DFT (PBEsol) run on Y6MnSn2, (10-10) film, about 14 Å thick (on the ordered crystal's own axes), with Pb for the outermost Sn finished: mean nearest-neighbor separation = 3.032 angstrom, thickness t measured between outermost atomic centres = 12.14 angstrom, nearest-neighbour distance from a substitution site to the rest of the slab = 3.076 angstrom
r2SCAN meta-GGA run on Ta2MoGa [P4/mmm], (110) surface, 7.0 Å film finished: mean nearest-neighbor separation = 2.717 angstrom, film thickness t from the outermost nuclear positions = 5.442 angstrom, minimum nearest-neighbour distance = 2.657 angstrom
HSE06 hybrid DFT run on trigonal MgZn2N2 [P-3m1, no. 164], (10-11) facet, 12.8 Å slab finished: mean nearest-neighbor separation = 2.064 angstrom, film thickness t from the outermost nuclear positions = 11.67 angstrom, minimum nearest-neighbour distance = 1.979 angstrom
DFT (PBEsol) run on monoclinic Gd2SCl4 [C2/c, no. 15], (001) facet, 10.3 Å slab finished: mean nearest-neighbor separation = 2.634 angstrom, film thickness t from the outermost nuclear positions = 13.65 angstrom, minimum nearest-neighbour distance = 2.451 angstrom
r2SCAN meta-GGA run on monoclinic Ag4Zn2Ga5 [C2/m, no. 12], (001) facet, 12.6 Å slab finished: mean nearest-neighbor separation = 2.669 angstrom, film thickness t from the outermost nuclear positions = 10.74 angstrom, minimum nearest-neighbour distance = 2.607 angstrom
HSE06 hybrid DFT run on orthorhombic Sc2TiO5 [Cmcm, no. 63], (001) facet, 10.0 Å slab finished: mean nearest-neighbor separation = 1.914 angstrom, film thickness t from the outermost nuclear positions = 8.063 angstrom, minimum nearest-neighbour distance = 1.731 angstrom
DFT (PBEsol) run on VNi2Al [P4/mmm], (110) surface, 3.7 Å film finished: mean nearest-neighbor separation = 2.406 angstrom, film thickness t from the outermost nuclear positions = 2.346 angstrom, minimum nearest-neighbour distance = 2.399 angstrom
HSE06 hybrid DFT run on tetragonal InAl2As2Sb [I-4m2, no. 119], (100) facet, 10.6 Å slab finished: mean nearest-neighbor separation = 2.527 angstrom, film thickness t from the outermost nuclear positions = 9.115 angstrom, minimum nearest-neighbour distance = 2.425 angstrom